First-principles data

With binary-encounter-Bethe (BEB) theory on Hartree-Fock orbitals with an ωB97M-V threshold, we obtain for gaseous HfHCl2 (name: dichlorohydridohafnium) (remark: not checked against measurements; Hartree-Fock's electronic state may differ from DFT's) a ⟨σ_ion v⟩ for Maxwellian electrons at kT_e = 2 eV of 3.8e-16 m³/s, a ⟨σ_ion v⟩ for Maxwellian electrons at kT_e = 3 eV of 2.7e-15 m³/s, a ⟨σ_ion v⟩ for Maxwellian electrons at kT_e = 5 eV of 1.7e-14 m³/s and a ⟨σ_ion v⟩ for Maxwellian electrons at kT_e = 10 eV of 8.3e-14 m³/s.
With binary-encounter-Bethe (BEB) theory on Hartree-Fock orbitals with an ωB97M-V threshold, we obtain for gaseous SnH2(NMe3) (name: dihydrido(trimethylamine)tin) (remark: not checked against measurements) a ⟨σ_ion v⟩ for Maxwellian electrons at kT_e = 2 eV of 1.3e-15 m³/s, a ⟨σ_ion v⟩ for Maxwellian electrons at kT_e = 3 eV of 6.8e-15 m³/s, a ⟨σ_ion v⟩ for Maxwellian electrons at kT_e = 5 eV of 3.2e-14 m³/s and a ⟨σ_ion v⟩ for Maxwellian electrons at kT_e = 10 eV of 1.3e-13 m³/s.
Calculations on gaseous Mo(NtBu)2F2 (name: bis(tert-butylimido)difluoromolybdenum) with binary-encounter-Bethe (BEB) theory on Hartree-Fock orbitals with an ωB97M-V threshold (remark: not checked against measurements; Hartree-Fock's electronic state may differ from DFT's) yield a ⟨σ_ion v⟩ for Maxwellian electrons at kT_e = 2 eV of 4e-16 m³/s, a ⟨σ_ion v⟩ for Maxwellian electrons at kT_e = 3 eV of 3.6e-15 m³/s, a ⟨σ_ion v⟩ for Maxwellian electrons at kT_e = 5 eV of 2.8e-14 m³/s and a ⟨σ_ion v⟩ for Maxwellian electrons at kT_e = 10 eV of 1.7e-13 m³/s.
With binary-encounter-Bethe (BEB) theory on Hartree-Fock orbitals with an ωB97M-V threshold, we obtain for gaseous Ru(CO)3(PF3) (name: tricarbonyl(trifluorophosphine)ruthenium) (remark: not checked against measurements; Hartree-Fock's electronic state may differ from DFT's) a ⟨σ_ion v⟩ for Maxwellian electrons at kT_e = 2 eV of 4.2e-16 m³/s, a ⟨σ_ion v⟩ for Maxwellian electrons at kT_e = 3 eV of 2.8e-15 m³/s, a ⟨σ_ion v⟩ for Maxwellian electrons at kT_e = 5 eV of 1.7e-14 m³/s and a ⟨σ_ion v⟩ for Maxwellian electrons at kT_e = 10 eV of 9.4e-14 m³/s.
With binary-encounter-Bethe (BEB) theory on Hartree-Fock orbitals with an ωB97M-V threshold, we obtain for gaseous SiCpMe (name: (cyclopentadienyl)(methyl)silicon) (remark: not checked against measurements) a ⟨σ_ion v⟩ for Maxwellian electrons at kT_e = 2 eV of 1.1e-15 m³/s, a ⟨σ_ion v⟩ for Maxwellian electrons at kT_e = 3 eV of 6.5e-15 m³/s, a ⟨σ_ion v⟩ for Maxwellian electrons at kT_e = 5 eV of 3.3e-14 m³/s and a ⟨σ_ion v⟩ for Maxwellian electrons at kT_e = 10 eV of 1.4e-13 m³/s.
Calculations on gaseous Rh(PF3)4 (name: tetrakis(trifluorophosphine)rhodium) with binary-encounter-Bethe (BEB) theory on Hartree-Fock orbitals with an ωB97M-V threshold (remark: not checked against measurements; Hartree-Fock's electronic state may differ from DFT's) yield a ⟨σ_ion v⟩ for Maxwellian electrons at kT_e = 2 eV of 2.8e-16 m³/s, a ⟨σ_ion v⟩ for Maxwellian electrons at kT_e = 3 eV of 2.1e-15 m³/s, a ⟨σ_ion v⟩ for Maxwellian electrons at kT_e = 5 eV of 1.5e-14 m³/s and a ⟨σ_ion v⟩ for Maxwellian electrons at kT_e = 10 eV of 1e-13 m³/s.
With binary-encounter-Bethe (BEB) theory on Hartree-Fock orbitals with an ωB97M-V threshold, we obtain for gaseous Rh(NH2)(OAc)2 (name: bis(acetato)(amido)rhodium) (remark: not checked against measurements; its ionization threshold is unsure; Hartree-Fock's electronic state may differ from DFT's) a ⟨σ_ion v⟩ for Maxwellian electrons at kT_e = 2 eV of 3.6e-16 m³/s, a ⟨σ_ion v⟩ for Maxwellian electrons at kT_e = 3 eV of 2.9e-15 m³/s, a ⟨σ_ion v⟩ for Maxwellian electrons at kT_e = 5 eV of 2e-14 m³/s and a ⟨σ_ion v⟩ for Maxwellian electrons at kT_e = 10 eV of 1.2e-13 m³/s.
With binary-encounter-Bethe (BEB) theory on Hartree-Fock orbitals with an ωB97M-V threshold, we obtain for gaseous ZnBr2 (name: zinc dibromide) (remark: not checked against measurements) a ⟨σ_ion v⟩ for Maxwellian electrons at kT_e = 2 eV of 2.9e-16 m³/s, a ⟨σ_ion v⟩ for Maxwellian electrons at kT_e = 3 eV of 2.6e-15 m³/s, a ⟨σ_ion v⟩ for Maxwellian electrons at kT_e = 5 eV of 1.7e-14 m³/s and a ⟨σ_ion v⟩ for Maxwellian electrons at kT_e = 10 eV of 8.3e-14 m³/s.